Calculated properties

[r²SCAN+rVV10] PdGeS4 (space group P2/m, #10): average volume per atom = 19.7 Å^3/atom
[PET-MAD-S 1.6 (machine-learned potential)] PbCs2Cl2At2 (space group I4/mmm, #139), +1% axial strain in the [110] direction: average volume per atom = 46.0 Å^3/atom